DFT results

At the r2SCAN meta-GGA level, Mg-doped Σ13 (320)[001] symmetric tilt grain boundary in fcc Cu (Cu-site substitution, d = 2.7 Å from the GB plane, GB area per solute 0.69 nm²) (remark: this method missed its lab check) shows a segregation energy from substitutional solution in bulk copper (negative when the solute is bound) of -0.16 eV.